compound & functional & calculated smallest valence-to-conduction band separation at the same k-point [eV] \\
\hline
beta-Na$_{2}$S$_{2}$ & rev-vdW-DF2 & 1.17 \\